Calculated properties

We ran r²SCAN on C4PdSc3 [Immm] and found that its σ_abs/V for a small spherical nanoparticle in water at λ = 400–700 nm is 17 μm²/μm³ and its σ_abs/V for a small spherical nanoparticle in water at λ = 700–1350 nm is 7.4 μm²/μm³.

We ran r²SCAN on Ti5AuZn6 [Immm] and found that its V/N is 15.4 Å3/atom.

We ran r²SCAN on CCo2Zn [R3m] and found that its free-carrier plasma frequency is 2.94 eV, its rms Fermi velocity ⟨v_F²⟩^(1/2) is 2.61 ×10⁵ m/s, its ρλ is 16.3 ×10⁻¹⁶ Ω m², its minimum plasma frequency is 2.31 eV, its maximum plasma frequency is 3.21 eV and its best-axis ρλ is 13.0 ×10⁻¹⁶ Ω m².

When RhSn2Zr6 [P-62m] is calculated with r²SCAN, the Zr 4d electron count per atom (filled states) is 3.0, the band center ε_4d − EF of occupied Zr states is -1.56 eV, the Rh 4d electron count per atom (filled states) is 8.2, the band center ε_4d − EF of occupied Rh states is -3.25 eV, the Sn 5s electron count per atom (filled states) is 1.3 and the band center ε_5s − EF of occupied Sn states is -7.84 eV.